First-principles data

With PBE0-D3(BJ)/SMD//B3LYP-D4, we obtain for aqueous Ge–H oxidation of germanium, modeled as a Ge(GeH$_3$)(OH)$_2$-H cluster, with H$_2$O$_2$ as the oxidant (microsolvated by 3 additional waters, etchant at 1 mol L⁻¹, alternative to the lowest-energy path found, oxidation in a single step) (remark: this method missed its lab check; ωB97M-V's barriers for Ge and SiGe are far above those from measured etch rates) a Gibbs energy barrier at 25 °C (largest rise from the reactants or any minimum reached first) of 126.1 kJ/mol.